Computed values

| Compound | Case | Method | d(Re–Si) of the additional bond between the reactants [angstrom] | Re-Si MBO (additional reactant–reactant bond) | Σq_Hirshfeld (atoms of reactant 1) [e] | Fragment spin population of reactant 1 |
|---|---|---|---|---|---|---|
| initial complex of ReCl5 with Si2H6 on the gas-phase ligand-exchange pathway to ReHCl4 + SiH3SiH2Cl | spin multiplicity 3 | ωB97X-V | 3.31 | 0.17 | -0.11 | 2.00 |